Relaxed structures from a DFT study of the reaction O-H* + O-La(OH)2* → (O)2La(OH)* + H2O (condensation; following O-H* + LaCp3 → O-La(C5H5)2* + CpH and then O-La(C5H5)2* + H2O → O-La(C5H5)(OH)* + CpH and then O-La(C5H5)(OH)* + H2O → O-La(OH)2* + CpH; the grafted La is bonded to one O and two OH of the surface) on hydroxylated α-Al2O3(0001), with 15.3 bridging OH per nm²

They can include metastable forms, forms that only their symmetry keeps from distorting, and reference structures, such as a clean host or a free molecule. Many lattices were held, and may come from another functional. Learned potentials proposed many of the starting structures, and made any amorphous part.

A slab (49 Al, 20 H, 1 La and 85 O atoms), relaxed in r2SCAN+rVV10 with the first 35 atoms held:
155
Lattice="12.5758 0 0 -6.2879 10.891 0 0 0 22.5" pbc="T T F"
Al 0.001 0 6
Al 8.085 1.556 6
Al 3.594 3.112 6
Al -0.897 4.668 6
Al 7.187 6.224 6
Al 2.696 7.78 6
Al -1.796 9.335 6
O 11.002 0.59 6.137
O 1.299 1.069 6.137
O 3.871 1.453 6.137
O 6.511 2.146 6.137
O 9.383 2.625 6.137
O -0.621 3.009 6.137
O 2.019 3.702 6.137
O 4.892 4.181 6.137
O 7.464 4.565 6.137
O -2.472 5.258 6.137
O 0.401 5.737 6.137
O 2.972 6.121 6.137
O 5.612 6.814 6.137
O -4.091 7.293 6.137
O -1.519 7.677 6.137
O 1.121 8.369 6.137
O 3.994 8.848 6.137
O 6.565 9.233 6.137
O -3.37 9.925 6.137
O -0.498 10.404 6.137
O 2.074 10.788 6.137
Al 5.39 1.038 7.002
Al 0.899 2.594 7.002
Al 8.984 4.149 7.002
Al 4.492 5.705 7.002
Al 0.001 7.261 7.002
Al -4.49 8.817 7.002
Al 3.594 10.373 7.002
Al 2.697 0.52 7.28
Al 10.782 2.075 7.278
Al 6.287 3.631 7.278
Al 1.798 5.187 7.281
Al -2.694 6.743 7.275
Al 5.389 8.297 7.282
Al 0.9 9.853 7.278
O 4.279 0.064 8.273
O 6.792 0.558 8.274
O 9.604 0.932 8.279
O -0.216 1.62 8.28
O 2.294 2.112 8.28
O 5.108 2.488 8.276
O 7.87 3.179 8.278
O 10.379 3.673 8.274
O 0.615 4.042 8.275
O 3.379 4.733 8.278
O 5.889 5.224 8.278
O 8.697 5.601 8.277
O -1.12 6.291 8.27
O 1.398 6.781 8.277
O 4.207 7.153 8.282
O 6.97 7.848 8.28
O -3.094 8.337 8.277
O -0.285 8.709 8.275
O 2.484 9.402 8.279
O 4.994 9.897 8.283
O -4.771 10.267 8.28
Al 0.007 0.003 9.148
Al 8.09 1.554 9.144
Al -0.896 4.671 9.136
Al 7.183 6.224 9.143
Al -1.796 9.336 9.146
Al 3.592 3.109 9.152
Al 2.694 7.776 9.159
Al 5.393 1.034 9.603
Al 0.905 2.595 9.623
Al 8.978 4.151 9.601
Al 4.477 5.697 9.615
Al 0 7.264 9.605
Al -4.485 8.821 9.608
Al 3.597 10.368 9.608
O 3.877 1.663 10.445
O -0.638 3.214 10.447
O 0.186 5.637 10.444
O 1.311 8.267 10.449
O 8.374 0.126 10.462
O 11.185 0.476 10.49
O 1.101 0.955 10.48
O 6.705 2.031 10.455
O 9.196 2.52 10.457
O 2.21 3.6 10.463
O 4.704 4.069 10.471
O 7.466 4.79 10.466
O -2.304 5.145 10.466
O 2.97 6.33 10.48
O 5.794 6.696 10.46
O 8.295 7.189 10.466
O -1.518 7.889 10.466
O 3.81 8.738 10.464
O 6.563 9.448 10.461
O -3.175 9.809 10.464
O -0.67 10.293 10.452
Al 2.715 0.524 11.427
Al 10.769 2.08 11.371
Al 6.292 3.626 11.38
Al 1.768 5.197 11.427
Al -2.704 6.74 11.377
Al 5.38 8.285 11.384
Al 0.916 9.854 11.374
Al 8.062 1.574 11.706
Al 3.587 3.072 11.71
Al -0.911 4.662 11.685
Al 7.145 6.234 11.703
Al 2.673 7.783 11.737
Al -1.79 9.34 11.703
Al -6.281 10.879 11.705
O 5.155 2.629 12.528
O 6.961 0.438 12.614
O 9.598 1.137 12.615
O 2.515 1.948 12.616
O 7.676 3.099 12.622
O -2.028 3.536 12.605
H 8.437 3.705 12.649
O 0.586 4.314 12.558
O 6.035 5.1 12.612
O 8.665 5.816 12.639
O -1.338 6.179 12.624
O 1.583 6.665 12.615
O 4.222 7.309 12.558
O 6.765 7.762 12.621
O -2.912 8.214 12.625
H 7.507 8.394 12.618
O -0.243 8.876 12.564
O 2.289 9.328 12.616
O 5.16 9.771 12.624
O -4.75 10.391 12.565
O -2.198 10.828 12.629
H 4.802 0.595 12.684
O -0.374 1.506 12.664
O 3.136 4.557 12.692
H 0.669 6.974 12.712
H 3.054 9.928 12.65
H 3.86 5.201 12.792
H 7.418 0.126 13.402
H 6.477 4.795 13.411
H -1.769 5.844 13.416
H 8.627 6.358 13.433
H -2.412 7.969 13.409
H -0.116 9.227 13.447
H 5.583 9.426 13.417
H -4.444 10.617 13.444
H 11.693 1.337 13.474
H 9.612 1.588 13.465
H 5.337 2.795 13.451
H -1.715 3.306 13.503
H 4.336 7.55 13.478
La 1.248 2.998 14.029
O -0.85 2.588 15.038
H -1.402 2.584 15.822

A slab (49 Al, 20 H, 1 La and 85 O atoms), relaxed in r2SCAN+rVV10 with the first 35 atoms held:
155
Lattice="12.5758 0 0 -6.2879 10.891 0 0 0 22.5" pbc="T T F"
Al 0.001 0 6
Al 8.085 1.556 6
Al 3.594 3.112 6
Al -0.897 4.668 6
Al 7.187 6.224 6
Al 2.696 7.78 6
Al -1.796 9.335 6
O 11.002 0.59 6.137
O 1.299 1.069 6.137
O 3.871 1.453 6.137
O 6.511 2.146 6.137
O 9.383 2.625 6.137
O -0.621 3.009 6.137
O 2.019 3.702 6.137
O 4.892 4.181 6.137
O 7.464 4.565 6.137
O -2.472 5.258 6.137
O 0.401 5.737 6.137
O 2.972 6.121 6.137
O 5.612 6.814 6.137
O -4.091 7.293 6.137
O -1.519 7.677 6.137
O 1.121 8.369 6.137
O 3.994 8.848 6.137
O 6.565 9.233 6.137
O -3.37 9.925 6.137
O -0.498 10.404 6.137
O 2.074 10.788 6.137
Al 5.39 1.038 7.002
Al 0.899 2.594 7.002
Al 8.984 4.149 7.002
Al 4.492 5.705 7.002
Al 0.001 7.261 7.002
Al -4.49 8.817 7.002
Al 3.594 10.373 7.002
Al 2.696 0.519 7.279
Al 10.78 2.074 7.277
Al 6.288 3.631 7.279
Al 1.799 5.188 7.279
Al -2.694 6.743 7.277
Al 5.39 8.298 7.281
Al 0.899 9.854 7.279
O 4.277 0.067 8.277
O 6.791 0.559 8.276
O 9.602 0.932 8.277
O -0.213 1.62 8.274
O 2.297 2.115 8.275
O 5.108 2.487 8.28
O 7.871 3.179 8.281
O 10.379 3.673 8.273
O 0.616 4.044 8.272
O 3.38 4.733 8.278
O 5.89 5.224 8.279
O 8.698 5.6 8.278
O -1.12 6.292 8.272
O 1.398 6.782 8.277
O 4.207 7.152 8.282
O 6.971 7.846 8.281
O -3.094 8.338 8.279
O -0.286 8.711 8.278
O 2.482 9.401 8.28
O 4.993 9.893 8.278
O -4.773 10.265 8.279
Al 0.005 0.001 9.146
Al 8.089 1.553 9.149
Al -0.897 4.67 9.136
Al 7.186 6.224 9.146
Al 3.594 3.111 9.153
Al 2.695 7.776 9.16
Al -1.799 9.338 9.152
Al 5.391 1.036 9.609
Al 0.907 2.594 9.598
Al 8.981 4.149 9.604
Al 4.482 5.697 9.613
Al -0.005 7.269 9.605
Al -4.486 8.823 9.613
Al 3.595 10.364 9.606
O -0.635 3.217 10.433
O 0.188 5.639 10.443
O 8.373 0.124 10.462
O 11.187 0.468 10.468
O 1.112 0.958 10.46
O 3.871 1.666 10.458
O 6.708 2.03 10.461
O 9.201 2.521 10.464
O 2.211 3.6 10.454
O 4.704 4.068 10.473
O 7.468 4.789 10.468
O -2.3 5.143 10.472
O 2.969 6.329 10.478
O 5.795 6.694 10.464
O 8.298 7.189 10.47
O -1.519 7.893 10.47
O 1.308 8.264 10.455
O 3.807 8.734 10.465
O 6.562 9.446 10.465
O -3.181 9.814 10.474
O -0.674 10.296 10.457
Al 2.7 0.536 11.447
Al 10.778 2.069 11.378
Al 6.295 3.625 11.381
Al 1.765 5.194 11.401
Al -2.698 6.74 11.386
Al 5.379 8.283 11.387
Al 0.914 9.856 11.377
Al 8.078 1.575 11.718
Al 3.58 3.07 11.712
Al -0.902 4.659 11.686
Al 7.152 6.236 11.707
Al 2.667 7.779 11.738
Al -1.799 9.351 11.71
Al 6.271 10.874 11.706
H 0.41 2.083 12.232
O 5.149 2.631 12.533
O 0.608 4.265 12.536
O 6.971 0.441 12.622
O 9.63 1.11 12.578
O -0.339 1.565 12.578
O 2.462 1.997 12.644
O 7.676 3.096 12.63
O -2.012 3.538 12.622
O 6.04 5.1 12.612
O 8.673 5.812 12.638
O -1.317 6.178 12.623
O 1.577 6.648 12.618
O 4.217 7.303 12.56
O 6.761 7.762 12.625
O -2.912 8.215 12.628
H 7.5 8.396 12.637
O -0.249 8.888 12.569
O 2.287 9.322 12.618
O 5.142 9.772 12.616
H 3.054 9.92 12.639
O -4.769 10.415 12.577
O -2.209 10.848 12.632
H 4.797 0.609 12.68
H 8.436 3.703 12.672
O 3.166 4.588 12.68
H 3.895 5.236 12.741
H 0.66 6.955 12.706
H 7.423 0.124 13.41
H 6.477 4.795 13.413
H -1.714 5.85 13.436
H 8.646 6.332 13.446
H -2.428 7.986 13.426
H 5.546 9.468 13.433
H -4.551 10.746 13.45
H 9.766 1.446 13.466
H 5.364 2.767 13.454
H -1.591 3.301 13.464
H 4.338 7.553 13.477
H -0.119 9.233 13.454
La 1.465 3.292 14.195
O -0.401 3.245 15.401
H -1.184 3.125 15.94
